Calculated properties

Crystal  Functional  Remark  ΔE<sub>rxn</sub> (species adsorbed separately) [eV]
Al(CH<sub>3</sub>)* dissociation into Al* and CH<sub>3</sub>* on Mo(321)  RPBE//rev-vdW-DF2  this method puts whole depositions too far uphill  -0.43